Calculated properties

compound  case  method  remark  result
bare (0001) face of ruthenium  reaction MoCp2H2 → C10H11Mo* + H* (by C-H scission; MoCp2H2 = bis(cyclopentadienyl)dihydridomolybdenum), surface cell area 1.01 nm², p = 10 Pa  transition-state theory on r²SCAN+rVV10  this method missed its lab check on sticking probabilities; crowded by its periodic images  log10 of the reverse rate constant in s⁻¹ at 250 °C 7.4; log10 of the reactive sticking coefficient at 250 °C 0.0
bare (110) face of tungsten  reaction Hf(NMe2)4 → C8H23HfN4* + H* (by C-H scission; Hf(NMe2)4 = tetrakis(dimethylamido)hafnium) at a full inhibitor layer of methanethiol (bound by MeSH → CH3S* + ½ H2; 8.1 per nm²), less one molecule per cell,, surface cell area 1.48 nm², p = 10 Pa  transition-state theory on r²SCAN+rVV10  not checked against measurements; a product has no bond to the surface, and might desorb; an unconfirmed saddle; the reference layer relaxed to a lower form; with estimated vibrations  log10 of the reverse rate constant in s⁻¹ at 250 °C -4.1
bare (100) face of TiN  reaction MoO2Cl2 → MoO2Cl* + Cl* at a full inhibitor layer of pyridine (bound by pyridine → C5H4N* + ½ H2; 4.5 per nm²), surface cell area 1.78 nm², p = 10 Pa  transition-state theory on rev-vdW-DF2//r²SCAN+rVV10  not checked against measurements; from a constrained structure, not a true saddle; the top may be a constrained point on the way into the layer; with estimated vibrations  log10 of the reverse rate constant in s⁻¹ at 400 °C 4.9